1. MgAg₂Al in P4/mmm, no. 123: r²SCAN R(450 nm) 77 %, R(550 nm) 68 %, R(633 nm) 66 %, R(650 nm) 65 %
2. La₂Os₂Cl in P6₃/mmc, no. 194: r2SCAN+rVV10 La 5d orbital occupancy per atom 2.0, normalized first moment of the occupied La 5d projected density of states about EF -2.72 eV, La 4f orbital occupancy per atom 0.2, normalized first moment of the occupied La 4f projected density of states about EF -2.27 eV, Os 5d orbital occupancy per atom 6.8, normalized first moment of the occupied Os 5d projected density of states about EF -3.22 eV
3. Ag2Sn in C2/m: r²SCAN first-neighbor distance r(Ag–Sn) 2.92 Å, closest Ag–Ag contact distance 2.95 Å
4. Rb₂IrCl₆ in Fm-3m, no. 225: r2SCAN+rVV10 magnetic polarization J 0.050 T, spin polarization of the density of states at the Fermi level -100 %